YSc$_{2}$N$_{3}$ (P$\bar{3}$m1), Ti replacing Y, 1 out of 6 by DFT (PBEsol) => a-axis lattice constant 3.231 Å, length of lattice vector c 15.79 Å, average distance from the dopant site to its 6 nearest neighbors 2.179 Å, change in average atomic volume -2.493 %